DFT results

formula & space group & case & functional & remark & result \\
\hline
1T-ZrSe2 & - & As on the Se site & r²SCAN+rVV10 with HSE06 band edges & - & trap level Et − Ev (+3/+2) 0.03 eV; trap depth Ec − Et (+3/+2) 0.93 eV \\
Cu4HfTe4 & I-42m & (101) surface, terminated by a half-occupied layer of Cu over Te & r²SCAN+rVV10 & - & specific surface energy 0.59 J m-2 \\
Y3Ni4B4C3 & I4/mmm & (001) surface, terminated by YC over B, 2 Ni, B, YC and B & r²SCAN & - & outward shift δz of outer Y atoms with respect to mid-slab 0.01 angstrom; outward shift δz of outer C atoms with respect to mid-slab 0.03 angstrom \\
Ruddlesden-Popper SrLa2Al2O7 & - & O vacancy, site 2b, x/a = 0, y/b = 0, z/c = 0.5 & r²SCAN with HSE06 band edges & further charges may be stable & trap level Et − Ev (+2/+1) 3.64 eV; trap depth Ec − Et (+2/+1) 0.74 eV; trap level Et − Ev (+1/0) 4.19 eV; trap depth Ec − Et (+1/0) 0.19 eV \\
SrNb2O4 & Pbcm & interstitial H & DD-RSH-CAM & - & trap level Et − Ev (+1/-1) 0.53 eV; trap depth Ec − Et (+1/-1) 1.52 eV \\
CuPt-ordered InAs0.5P0.5 & R3m & As vacancy & HSE06 & further charges may be stable & trap level Et − Ev (+3/+1) 0.05 eV; trap depth Ec − Et (+3/+1) 0.78 eV; trap level Et − Ev (+1/-1) 0.75 eV; trap depth Ec − Et (+1/-1) 0.08 eV \\
Nb10Si6C & P-31m & (0001) surface, terminated by a half-occupied layer of Nb over Nb3Si3 & r²SCAN & - & workfunction 3.44 eV \\
MgZnSnF6 & P312 & (10-10) surface, terminated by Zn over 2 F, from the bulk band edges & r²SCAN & - & conduction band minimum below the vacuum level 2.42 eV \\
Pt5InP & P4/mmm & dilute Ca solute & r²SCAN & it replaces In; with a chemical potential of -2.02 eV for the replaced atom & impurity solution energy relative to its pure element -3.13 eV \\
Cs4TlSbCl12 & I41/amd & (112) surface, terminated by Cs2Cl6 over TlSb, from the bulk band edges & r²SCAN+rVV10 & - & conduction band minimum below the vacuum level 5.33 eV \\
Sc3GaO6 & R-3 & N on the O site, Wyckoff position 18f (0.03, 0.21, 0.4) & HSE06 & - & trap level Et − Ev (+3/+2) 1.02 eV; trap depth Ec − Et (+3/+2) 5.24 eV; trap level Et − Ev (0/-1) 2.26 eV; trap depth Ec − Et (0/-1) 4.01 eV \\
BN & - & interstitial As diffusion, zinc-blende, charge state +5 & RPA+ on r²SCAN's orbitals & In r2SCAN a form with the displaced host atom further from the guest, or the host further rearranged, lies up to 1.0 eV below the lowest compact form; this method missed its lab check & E_mig for diffusion in three dimensions 7.49 eV \\